Task: estimate the r2SCAN+rVV10 result for trigonal Co1 Ni4 Pd1 in P3m1, trigonal (uniaxial strain ∥ [11-20]: +1.2%).
Answer: electronic density of states near the Fermi level (within about 0.2 eV) 1.144 states/eV per atom, spin polarization near E_F -72.99 % and maximum atom-resolved spin moment 2.025 μ_B

Q: What does r2SCAN+SOC give for rhombohedral Ag1 Ca2 Pt3 in R-3m, rhombohedral?
A: The electronic density of states near the Fermi level (within about 0.2 eV) is 0.542 states/eV per atom.

Task: estimate the SCAN+rVV10 result for trigonal C3 Si2 Sn3 in P3m1, trigonal.
Answer: electronic density of states near the Fermi level (within about 0.2 eV) 0.175 states/eV per atom

Q: What does DFT-PBEsol give for orthorhombic Ni1 Si1 V1 in Imma, orthorhombic (in the NbNiSi lattice)?
A: The electronic density of states near the Fermi level (within about 0.2 eV) is 0.925 states/eV per atom, the Drude ħω_p (rms average over x, y and z) is 2.901 eV and the direction-averaged resistivity scaling figure of merit (ρ_0λ) is 13.90 10⁻¹⁶ Ω m².

Task: estimate the DFT-PBEsol result for orthorhombic Mo1 Ta1 W2 in Imm2, orthorhombic.
Answer: electronic density of states near the Fermi level (within about 0.2 eV) 0.379 states/eV per atom, average band velocity magnitude at E_F 7.956 10⁵ m/s, G_VRH 128.2 GPa, Hill Young's modulus E_H 334.2 GPa, polycrystalline Poisson's ratio ν (Hill average) 0.303 and polycrystalline longitudinal elastic wave velocity v_l 5.213 km/s

Q: What does rVV10 give for PtPdSe4 in C2/m (+1.5% biaxial strain in the (100) plane, other dimensions held)?
A: The electronic density of states near the Fermi level (within about 0.2 eV) is 0.373 states/eV per atom, the E(ε) − E(0) is 5.635 meV/atom and the average of the two in-plane principal stresses (tension taken as positive) is 2.752 GPa.

Task: estimate the WC result for trigonal Cd3 S1 Se1 Te1 in P3m1, trigonal.
Answer: electronic density of states near the Fermi level (within about 0.2 eV) 0.206 states/eV per atom

Q: What does DFT-PBEsol give for cubic Cu2 Mg1 Y1 in Fm-3m, cubic?
A: The electronic density of states near the Fermi level (within about 0.2 eV) is 0.802 states/eV per atom, the average band velocity magnitude at E_F is 4.599 10⁵ m/s, the G_VRH is 24.94 GPa, the Hill Young's modulus E_H is 67.59 GPa, the elastic modulus C11 is 110.5 GPa and the elastic modulus C12 is 61.45 GPa.

Q: What does TM give for B4N2PAs in P3m1?
A: The electronic density of states near the Fermi level (within about 0.2 eV) is 0.088 states/eV per atom.

Q: What does MS2 give for trigonal Lu1 Si2 Sr1 Zn2 in P-3m1, trigonal (in the SrLaZn2Si2 lattice)?
A: The electronic density of states near the Fermi level (within about 0.2 eV) is 0.455 states/eV per atom.

Task: estimate the DFT-r2SCAN result for orthorhombic Mo3 Nb2 Ti1 in Cmm2, orthorhombic.
Answer: electronic density of states near the Fermi level (within about 0.2 eV) 0.966 states/eV per atom

Q: What does DFT-r2SCAN give for La2PtCuP2 in P-6m2?
A: The electronic density of states near the Fermi level (within about 0.2 eV) is 0.697 states/eV per atom, the Drude ħω_p (rms average over x, y and z) is 2.486 eV, the Drude plasma frequency for light polarized in the basal plane is 2.839 eV, the free-carrier plasma energy in the c direction is 1.557 eV, the direction-averaged resistivity scaling figure of merit (ρ_0λ) is 22.85 10⁻¹⁶ Ω m² and the ρλ figure of merit for basal-plane transport is 19.55 10⁻¹⁶ Ω m².